Computed values

We ran r2SCAN+rVV10 on La2C (R-3m) and found that its mean atoms-in-molecules (AIM) basin volume for La is 32.6 Å^3 and its mean atoms-in-molecules (AIM) basin volume for C is 17.7 Å^3.

When Dy1 H2 I1 (R$\bar{3}$m, rhombohedral) is calculated with r2SCAN+rVV10, the mean atoms-in-molecules (AIM) basin volume for Dy is 15.2 Å^3, the mean atoms-in-molecules (AIM) basin volume for H is 8.0 Å^3 and the mean atoms-in-molecules (AIM) basin volume for I is 38.7 Å^3.

We ran DFT (r2SCAN) on Ga2 Mg1 Zn2 (I4/mmm, tetragonal) and found that its mean atoms-in-molecules (AIM) basin volume for Mg is 7.5 Å^3, its mean atoms-in-molecules (AIM) basin volume for Zn is 16.4 Å^3 and its mean atoms-in-molecules (AIM) basin volume for Ga is 23.4 Å^3.

When K1 O4 Pt2 Rb1 (Amm2, orthorhombic) is calculated with DFT (r2SCAN), the mean atoms-in-molecules (AIM) basin volume for Rb is 26.3 Å^3, the mean atoms-in-molecules (AIM) basin volume for K is 21.3 Å^3, the mean atoms-in-molecules (AIM) basin volume for Pt is 24.2 Å^3 and the mean atoms-in-molecules (AIM) basin volume for O is 15.7 Å^3.

We ran DFT (r2SCAN) on Cd1 O1 (I4/mcm, tetragonal) and found that its mean atoms-in-molecules (AIM) basin volume for Cd is 17.4 Å^3 and its mean atoms-in-molecules (AIM) basin volume for O is 14.9 Å^3.

We ran r2SCAN+rVV10 on Ba1 F12 Os2 (P$\bar{1}$, triclinic) and found that its mean atoms-in-molecules (AIM) basin volume for Ba is 22.7 Å^3, its mean atoms-in-molecules (AIM) basin volume for Os is 10.3 Å^3 and its mean atoms-in-molecules (AIM) basin volume for F is 13.5 Å^3.

We ran r2SCAN+rVV10 on Br8 Mg3 Sn1 (R$\bar{3}$m, rhombohedral) and found that its mean atoms-in-molecules (AIM) basin volume for Mg is 6.1 Å^3, its mean atoms-in-molecules (AIM) basin volume for Sn is 22.1 Å^3 and its mean atoms-in-molecules (AIM) basin volume for Br is 37.6 Å^3.

When Ag1 Au1 Ba1 Bi2 (P2$_{1}$/m, monoclinic) is calculated with r2SCAN+rVV10, the mean atoms-in-molecules (AIM) basin volume for Ba is 28.6 Å^3, the mean atoms-in-molecules (AIM) basin volume for Ag is 24.8 Å^3, the mean atoms-in-molecules (AIM) basin volume for Au is 25.9 Å^3 and the mean atoms-in-molecules (AIM) basin volume for Bi is 31.7 Å^3.

When Br9 Ce2 Na4 (P$\bar{3}$c1, trigonal) is calculated with r2SCAN+U, the mean atoms-in-molecules (AIM) basin volume for Na is 9.9 Å^3, the mean atoms-in-molecules (AIM) basin volume for Ce is 23.2 Å^3 and the mean atoms-in-molecules (AIM) basin volume for Br is 43.9 Å^3.

When Mn4 Sn1 Ti1 (F$\bar{4}$3m, cubic) is calculated with DFT (r2SCAN), the mean atoms-in-molecules (AIM) basin volume for Ti is 11.4 Å^3, the mean atoms-in-molecules (AIM) basin volume for Mn is 13.8 Å^3 and the mean atoms-in-molecules (AIM) basin volume for Sn is 21.0 Å^3.

We ran DFT (r2SCAN) on K6CdO4 (P63mc) and found that its mean atoms-in-molecules (AIM) basin volume for K is 19.8 Å^3, its mean atoms-in-molecules (AIM) basin volume for Cd is 16.5 Å^3 and its mean atoms-in-molecules (AIM) basin volume for O is 19.4 Å^3.

We ran r2SCAN+rVV10 on Co2 S1 Se3 (C2/m, monoclinic) and found that its mean atoms-in-molecules (AIM) basin volume for Co is 9.8 Å^3, its mean atoms-in-molecules (AIM) basin volume for Se is 21.2 Å^3 and its mean atoms-in-molecules (AIM) basin volume for S is 19.4 Å^3.

When Bi3 Ca2 Pd2 (C2/m, monoclinic) is calculated with r2SCAN+rVV10, the mean atoms-in-molecules (AIM) basin volume for Ca is 15.4 Å^3, the mean atoms-in-molecules (AIM) basin volume for Pd is 25.6 Å^3 and the mean atoms-in-molecules (AIM) basin volume for Bi is 31.9 Å^3.

When Ta3 W4 (I4/mmm, tetragonal) is calculated with DFT (r2SCAN), the mean atoms-in-molecules (AIM) basin volume for Ta is 15.5 Å^3 and the mean atoms-in-molecules (AIM) basin volume for W is 17.6 Å^3.

We ran r2SCAN+rVV10 on As1 Ca2 P1 (P$\bar{6}$m2, hexagonal) and found that its mean atoms-in-molecules (AIM) basin volume for Ca is 14.6 Å^3, its mean atoms-in-molecules (AIM) basin volume for As is 36.8 Å^3 and its mean atoms-in-molecules (AIM) basin volume for P is 34.2 Å^3.

When C12H10CdCl2N6S2 (P2/c) is calculated with r2SCAN+rVV10, the mean atoms-in-molecules (AIM) basin volume for Cd is 15.5 Å^3, the mean atoms-in-molecules (AIM) basin volume for C is 10.2 Å^3, the mean atoms-in-molecules (AIM) basin volume for N is 15.7 Å^3, the mean atoms-in-molecules (AIM) basin volume for H is 4.8 Å^3, the mean atoms-in-molecules (AIM) basin volume for S is 31.8 Å^3 and the mean atoms-in-molecules (AIM) basin volume for Cl is 32.2 Å^3.

When O4 Sc2 Zn1 (Fd$\bar{3}$m, cubic) is calculated with DFT (r2SCAN), the mean atoms-in-molecules (AIM) basin volume for Zn is 11.4 Å^3, the mean atoms-in-molecules (AIM) basin volume for Sc is 8.2 Å^3 and the mean atoms-in-molecules (AIM) basin volume for O is 13.8 Å^3.

When C3H7N4Cl (C2/c) is calculated with r2SCAN+rVV10, the mean atoms-in-molecules (AIM) basin volume for C is 10.0 Å^3, the mean atoms-in-molecules (AIM) basin volume for H is 4.0 Å^3, the mean atoms-in-molecules (AIM) basin volume for N is 12.4 Å^3 and the mean atoms-in-molecules (AIM) basin volume for Cl is 32.8 Å^3.

We ran DFT (r2SCAN) on Ti4In2CN (P-3m1) and found that its mean atoms-in-molecules (AIM) basin volume for Ti is 10.3 Å^3, its mean atoms-in-molecules (AIM) basin volume for In is 25.4 Å^3, its mean atoms-in-molecules (AIM) basin volume for C is 13.6 Å^3 and its mean atoms-in-molecules (AIM) basin volume for N is 12.1 Å^3.

We ran r2SCAN+rVV10 on In6IrSe2S (P1) and found that its mean atoms-in-molecules (AIM) basin volume for In is 24.6 Å^3, its mean atoms-in-molecules (AIM) basin volume for Ir is 27.3 Å^3, its mean atoms-in-molecules (AIM) basin volume for Se is 33.0 Å^3 and its mean atoms-in-molecules (AIM) basin volume for S is 28.2 Å^3.

We ran DFT (r2SCAN) on Na3AlB4O9 (P21/m) and found that its mean atoms-in-molecules (AIM) basin volume for Na is 8.6 Å^3, its mean atoms-in-molecules (AIM) basin volume for Al is 3.6 Å^3, its mean atoms-in-molecules (AIM) basin volume for B is 1.4 Å^3 and its mean atoms-in-molecules (AIM) basin volume for O is 16.0 Å^3.

When Tl2Cr3Se6 (C2/m) is calculated with DFT (r2SCAN), the mean atoms-in-molecules (AIM) basin volume for Tl is 29.4 Å^3, the mean atoms-in-molecules (AIM) basin volume for Cr is 10.8 Å^3 and the mean atoms-in-molecules (AIM) basin volume for Se is 28.8 Å^3.

When Au6 Ge2 Sr1 (P4/mmm, tetragonal) is calculated with DFT (r2SCAN), the mean atoms-in-molecules (AIM) basin volume for Sr is 18.5 Å^3, the mean atoms-in-molecules (AIM) basin volume for Au is 20.6 Å^3 and the mean atoms-in-molecules (AIM) basin volume for Ge is 18.1 Å^3.

We ran DFT (r2SCAN) on Ag1 In1 O7 P2 (P2$_{1}$/c, monoclinic) and found that its mean atoms-in-molecules (AIM) basin volume for Ag is 20.6 Å^3, its mean atoms-in-molecules (AIM) basin volume for In is 11.2 Å^3, its mean atoms-in-molecules (AIM) basin volume for P is 2.8 Å^3 and its mean atoms-in-molecules (AIM) basin volume for O is 15.0 Å^3.

When Mn1 O4 Yb1 (I4$_{1}$/amd, tetragonal) is calculated with r2SCAN+U, the mean atoms-in-molecules (AIM) basin volume for Yb is 11.7 Å^3, the mean atoms-in-molecules (AIM) basin volume for Mn is 7.6 Å^3 and the mean atoms-in-molecules (AIM) basin volume for O is 14.1 Å^3.

We ran DFT (r2SCAN) on PON (Cc) and found that its mean atoms-in-molecules (AIM) basin volume for P is 3.1 Å^3, its mean atoms-in-molecules (AIM) basin volume for O is 13.8 Å^3 and its mean atoms-in-molecules (AIM) basin volume for N is 16.9 Å^3.

When Zr5TaZn4 (P4/mmm) is calculated with DFT (r2SCAN), the mean atoms-in-molecules (AIM) basin volume for Zr is 16.8 Å^3, the mean atoms-in-molecules (AIM) basin volume for Ta is 24.8 Å^3 and the mean atoms-in-molecules (AIM) basin volume for Zn is 20.0 Å^3.

When Cu1 Ga1 Rh1 Ti1 (F$\bar{4}$3m, cubic) is calculated with DFT (r2SCAN), the mean atoms-in-molecules (AIM) basin volume for Ti is 9.6 Å^3, the mean atoms-in-molecules (AIM) basin volume for Rh is 19.1 Å^3, the mean atoms-in-molecules (AIM) basin volume for Cu is 13.2 Å^3 and the mean atoms-in-molecules (AIM) basin volume for Ga is 13.3 Å^3.

We ran DFT (r2SCAN) on Ba2Pd3Sn (R-3m) and found that its mean atoms-in-molecules (AIM) basin volume for Ba is 24.6 Å^3, its mean atoms-in-molecules (AIM) basin volume for Pd is 23.2 Å^3 and its mean atoms-in-molecules (AIM) basin volume for Sn is 24.2 Å^3.

We ran r2SCAN+rVV10 on Cl3 Rb1 Zn1 (Cmc2$_{1}$, orthorhombic) and found that its mean atoms-in-molecules (AIM) basin volume for Rb is 29.2 Å^3, its mean atoms-in-molecules (AIM) basin volume for Zn is 12.0 Å^3 and its mean atoms-in-molecules (AIM) basin volume for Cl is 31.9 Å^3.

When CH$_{10}$BN$_{3}$ (I4$_{1}$/amd, tetragonal) is calculated with r2SCAN+rVV10, the mean atoms-in-molecules (AIM) basin volume for C is 4.0 Å^3, the mean atoms-in-molecules (AIM) basin volume for H is 6.4 Å^3, the mean atoms-in-molecules (AIM) basin volume for B is 3.9 Å^3 and the mean atoms-in-molecules (AIM) basin volume for N is 16.3 Å^3.

When O8 Sn3 Sr2 (P6$_{3}$mc, hexagonal) is calculated with DFT (r2SCAN), the mean atoms-in-molecules (AIM) basin volume for Sr is 18.9 Å^3, the mean atoms-in-molecules (AIM) basin volume for Sn is 10.6 Å^3 and the mean atoms-in-molecules (AIM) basin volume for O is 16.5 Å^3.